Computed values

* Ge(110), with one H on each top Ge atom, etch step (*Ge)(*GeH)2Ge• + XeF2(g) → (*Ge)(*GeH)2GeF + XeF(g) (the dangling bond taking F from XeF2), 1.36 nm² cell: rev-vdW-DF2//r2SCAN+rVV10 (remark: not checked against measurements) adsorption energy before reaction (negative if bound) -0.32 eV
* I adatom on Rh(111) with 2.5 Me-amd per nm² preadsorbed, 1.57 nm² cell, Me-amd: N,N'-dimethylacetamidinate: rev-vdW-DF2 net Bader charge on the adsorbate -0.16 e, work function change on adsorption 0.04 eV, highest harmonic wavenumber of the adsorbate 110 cm-1